We ran r²SCAN+rVV10 on CePdP (P6₃/mmc) and found that its ΔEf is -1.4 eV atom⁻¹.

When ZrTiC₂ (R3̄m) is calculated with r2SCAN, the ΔEf is -0.9 eV atom⁻¹.